DFT results

Cs3CuTeS9 (Cmce, #64) by r2SCAN+rVV10 => mean Bader charge on cesium atoms 0.82 e, mean Bader charge on copper atoms 0.50 e, mean Bader charge on tellurium atoms 1.09 e, mean Bader charge on sulfur atoms -0.45 e
delafossite TlYbSe2 by r2SCAN+rVV10 => mean Bader charge on thallium atoms 0.58 e, mean Bader charge on ytterbium atoms 1.74 e, mean Bader charge on selenium atoms -1.16 e
LaPdSi3 (P2/m, #10) by r2SCAN meta-GGA => mean Bader charge on lanthanum atoms 1.51 e, mean Bader charge on palladium atoms -1.09 e, mean Bader charge on silicon atoms -0.14 e
Sc3Pd4In (R-3m) by r2SCAN meta-GGA => mean Bader charge on scandium atoms 1.62 e, mean Bader charge on palladium atoms -1.27 e, mean Bader charge on indium atoms 0.23 e
RbLiU2S5 (I4/mcm, #140) by r2SCAN meta-GGA => mean Bader charge on rubidium atoms 0.82 e, mean Bader charge on lithium atoms 0.88 e, mean Bader charge on uranium atoms 2.11 e, mean Bader charge on sulfur atoms -1.19 e
V7Sn (I4/mmm, #139) by r2SCAN meta-GGA => mean Bader charge on vanadium atoms 0.16 e, mean Bader charge on tin atoms -1.13 e
Ta2NbPt8 (C2/m, #12) by r2SCAN meta-GGA => mean Bader charge on tantalum atoms 1.79 e, mean Bader charge on niobium atoms 1.70 e, mean Bader charge on platinum atoms -0.66 e
CaMnRhGe2 (I-4m2, #119) by r2SCAN meta-GGA => mean Bader charge on calcium atoms 1.40 e, mean Bader charge on manganese atoms 0.59 e, mean Bader charge on rhodium atoms -0.80 e, mean Bader charge on germanium atoms -0.60 e
Mg(NO3)2·2H2O (P21/c, #14) by r2SCAN+rVV10 => mean Bader charge on magnesium atoms 1.78 e, mean Bader charge on nitrogen atoms 0.93 e, mean Bader charge on hydrogen atoms 0.63 e, mean Bader charge on oxygen atoms -0.77 e
BaSr2In6O12 (P-6, #174) by r2SCAN meta-GGA => mean Bader charge on barium atoms 1.56 e, mean Bader charge on strontium atoms 1.58 e, mean Bader charge on indium atoms 1.91 e, mean Bader charge on oxygen atoms -1.35 e
Y4C2TeS (P-6m2, #187) by r2SCAN meta-GGA => mean Bader charge on yttrium atoms 1.84 e, mean Bader charge on carbon atoms -2.30 e, mean Bader charge on tellurium atoms -1.28 e, mean Bader charge on sulfur atoms -1.48 e
LaZnSb (P3m1, #156) by r2SCAN+rVV10 => mean Bader charge on lanthanum atoms 1.43 e, mean Bader charge on zinc atoms -0.34 e, mean Bader charge on antimony atoms -1.09 e
CaLaCuS3 (Pnma, #62) by r2SCAN meta-GGA => mean Bader charge on calcium atoms 1.54 e, mean Bader charge on lanthanum atoms 1.89 e, mean Bader charge on copper atoms 0.41 e, mean Bader charge on sulfur atoms -1.28 e
Ni2(OH)3Cl (R-3m, #166) by r2SCAN+U => mean Bader charge on nickel atoms 1.33 e, mean Bader charge on oxygen atoms -1.24 e, mean Bader charge on hydrogen atoms 0.58 e, mean Bader charge on chlorine atoms -0.68 e
Mg4AgAu (C2/m, #12) by r2SCAN meta-GGA => mean Bader charge on magnesium atoms 1.42 e, mean Bader charge on silver atoms -2.61 e, mean Bader charge on gold atoms -3.08 e
NbVAu (Cm, #8) by r2SCAN meta-GGA => mean Bader charge on niobium atoms 0.69 e, mean Bader charge on vanadium atoms 0.68 e, mean Bader charge on gold atoms -1.38 e
YbRe2 (P63/mmc) by r2SCAN meta-GGA => mean Bader charge on ytterbium atoms 1.38 e, mean Bader charge on rhenium atoms -0.69 e
K3Zn2NiF9 (P-3m1, #164) by r2SCAN+U => mean Bader charge on potassium atoms 0.90 e, mean Bader charge on zinc atoms 1.52 e, mean Bader charge on nickel atoms 1.49 e, mean Bader charge on fluorine atoms -0.80 e
Ca3IrGa3Ge2 (P-62m, #189) by r2SCAN meta-GGA => mean Bader charge on calcium atoms 1.34 e, mean Bader charge on iridium atoms -1.56 e, mean Bader charge on gallium atoms 0.07 e, mean Bader charge on germanium atoms -1.34 e
CsErP4O12 (P21/c, #14) by r2SCAN meta-GGA => mean Bader charge on cesium atoms 0.91 e, mean Bader charge on erbium atoms 2.38 e, mean Bader charge on phosphorus atoms 3.87 e, mean Bader charge on oxygen atoms -1.56 e
C16H12AgClN2O4S (P-1) by r2SCAN+rVV10 => mean Bader charge on chlorine atoms 3.26 e
NaGdTeS (R3m, #160) by r2SCAN+rVV10 => mean Bader charge on sodium atoms 0.86 e, mean Bader charge on gadolinium atoms 1.84 e, mean Bader charge on tellurium atoms -1.27 e, mean Bader charge on sulfur atoms -1.42 e
Pt2GaAl3 (Pmc21) by r2SCAN meta-GGA => mean Bader charge on platinum atoms -3.18 e, mean Bader charge on gallium atoms 0.44 e, mean Bader charge on aluminum atoms 1.97 e
LaCrN3 (C2/c, #15) by r2SCAN meta-GGA => mean Bader charge on lanthanum atoms 2.04 e, mean Bader charge on chromium atoms 1.80 e, mean Bader charge on nitrogen atoms -1.28 e